With HSE06 on r2SCAN geometries, we obtain for Sn on Ga's site at the threading mixed (a+c) dislocation in GaN (P63mc) (Burgers vector 1/3⟨11-23⟩, line along [0001], glide plane (1-100), lowest core structure found, one defect per 10.4 Å of line) (remark: the same calculation in r2SCAN missed its lab check in Si; may not be converged with the cell's size) a defect–dislocation interaction energy at defect charge q = +1, with attraction counted as positive of 0.90 eV.
With PBEsol, we obtain for vanadium replacing molybdenum at the pure screw (1/2)⟨111⟩ dislocation in molybdenum (Im3̄m, #229) (b = 1/2⟨111⟩, ξ ∥ ⟨111⟩, defect repeated periodically every 8.1 Å along the line) (remark: the same calculation in r2SCAN missed its lab check in other metals; only the best place tried, as it's hardly bound or is repelled) a binding energy to the dislocation (positive = attractive) of 0.02 eV.
With r2SCAN, we obtain for Si interstitial at the Si-core 30° basal Shockley partial dislocation in silicon carbide (P6₃mc, #186) (4H polytype, Burgers vector 1/3⟨1-100⟩, line along ⟨11-20⟩, glide plane (0001), core structure: glide set, with its core atoms paired along the line, one defect per 12.3 Å of line) (remark: this method missed its lab check in Si) a binding energy to the dislocation (positive = attractive) at a Fermi level 0.44 eV above the VBM of 1.77 eV and a binding energy to the dislocation (positive = attractive) at a Fermi level 2.44 eV above the VBM of 3.17 eV.
Calculations on W-site Pd impurity at the mixed dislocation (b = 1/2⟨111⟩, character angle 71°) in tungsten (Im3̄m, #229) (slip vector 1/2⟨111⟩ on (110), line sense along ⟨111⟩, one defect per 8.2 Å of dislocation length) with r2SCAN on PBEsol geometries (remark: this method missed its lab check) yield a binding energy to the dislocation (positive = attractive) of 1.11 eV.
Calculations on interstitial Cr at the perfect screw dislocation in silicon (Fd3̄m, #227) (Burgers vector 1/2⟨110⟩, line along ⟨110⟩, core structure: glide set, reconstructed with a double period, one defect per 15.4 Å of line) with r2SCAN (remark: this method missed its lab check; the clean core has a lower form, which was corrected for) yield a binding energy to the dislocation (positive = attractive) at a Fermi level 0.21 eV above the VBM of 0.67 eV and a binding energy to the dislocation (positive = attractive) at a Fermi level 0.57 eV above the VBM of 0.86 eV.
Calculations on the C vacancy at the perfect 60° dislocation in C (Fd-3m) (Burgers vector 1/2⟨110⟩, line along ⟨110⟩, glide plane (111), core structure: glide set, with a 5/7 ring and its core atoms paired along the line, one defect per 10.1 Å of line) with r2SCAN (remark: this method missed its lab check in Si) yield a binding energy to the dislocation (positive = attractive) at a Fermi level 0.06 eV above the VBM of 4.35 eV and a binding energy to the dislocation (positive = attractive) at a Fermi level 3.38 eV above the VBM of 3.61 eV.
Calculations on substitutional Sb on the Rh site at the 1/2⟨110⟩ 60° dislocation in metallic rhodium (Fm3̄m, #225) (slip vector 1/2⟨110⟩ on (111), line sense along ⟨110⟩, one defect per 8.0 Å of dislocation length) with RPBE on PBEsol geometries (remark: the same calculation in r2SCAN missed its lab check in other metals) yield a binding energy to the dislocation (positive = attractive) of 0.55 eV.
With PBEsol, we obtain for substitutional Fe on the Ir site at the 1/2⟨110⟩ 60° dislocation in iridium (Fm3̄m, #225) (slip vector 1/2⟨110⟩ on (111), line sense along ⟨110⟩, one defect per 8.1 Å of dislocation length) (remark: the same calculation in r2SCAN missed its lab check in other metals) a binding energy to the dislocation (positive = attractive) of 0.43 eV.
Calculations on interstitial He at the 1/2⟨110⟩ edge dislocation in Cu (Fm-3m) (Burgers vector 1/2⟨110⟩, line along ⟨112⟩, glide plane (111), one defect per 8.7 Å of line) with r2SCAN on PBEsol geometries (remark: this method missed its lab check) yield a binding energy to the dislocation (positive = attractive) of 0.92 eV.
With dielectric-dependent r2SCAN hybrid on r2SCAN geometries, we obtain for interstitial F at the 30° Shockley partial in Ge (Fd-3m) (Burgers vector 1/6⟨112⟩, line along ⟨110⟩, glide plane (111), core structure: glide set, with its core atoms paired along the line, one defect per 16.1 Å of line) (remark: the same calculation in r2SCAN missed its lab check in Si; an electronic state is unsure) a defect–dislocation interaction energy at defect charge q = -1, with attraction counted as positive of 0.76 eV.
With RPBE on PBEsol geometries, we obtain for a vacant Al lattice site at the 1/2⟨110⟩ pure edge dislocation in aluminum (Fm3̄m, #225) (slip vector 1/2⟨110⟩ on (111), line sense along ⟨112⟩, one defect per 9.8 Å of dislocation length) (remark: the same calculation in r2SCAN missed its lab check) a binding energy to the dislocation (positive = attractive) of 0.20 eV.
Calculations on Mg on Ru's site at the prismatic ⟨a⟩ edge dislocation in Ru (P63/mmc) (Burgers vector 1/3⟨11-20⟩, line along [0001], glide plane (1-100), one defect per 8.5 Å of line) with RPBE on PBEsol geometries (remark: the same calculation in r2SCAN missed its lab check in other metals) yield a binding energy to the dislocation (positive = attractive) of 1.77 eV.
With r2SCAN, we obtain for a vacant As site at the As-core 30° Shockley partial dislocation in gallium(III) arsenide (F4̄3m, #216) (Burgers vector 1/6⟨112⟩, line along ⟨110⟩, glide plane (111), core structure: glide set, with its core atoms paired along the line, one defect per 16.0 Å of line) (remark: this method missed its lab check in Si; includes the potential of a charged line, which depends on the cell) a binding energy to the dislocation (positive = attractive) at a Fermi level 0.1 eV above the VBM of 1.15 eV and a binding energy to the dislocation (positive = attractive) at a Fermi level 0.65 eV above the VBM of 2.01 eV.
With PBEsol, we obtain for Si_Ag at the 1/2⟨110⟩ edge dislocation in elemental silver (Fm3̄m, #225) (slip vector 1/2⟨110⟩ on (111), line sense along ⟨112⟩, one defect per 9.9 Å of dislocation length) (remark: the same calculation in r2SCAN missed its lab check) a binding energy to the dislocation (positive = attractive) of 0.24 eV.
Calculations on Si on Al's site at the threading screw (c-type) dislocation in AlN (P63mc) (Burgers vector [0001], line along [0001], lowest core structure found, one defect per 10.0 Å of line) with HSE06 on r2SCAN geometries (remark: the same calculation in r2SCAN missed its lab check in Si) yield a binding energy to the dislocation (positive = attractive) at a Fermi level 1.8 eV above the VBM of 0.72 eV and a binding energy to the dislocation (positive = attractive) at a Fermi level 3.94 eV above the VBM of 2.09 eV.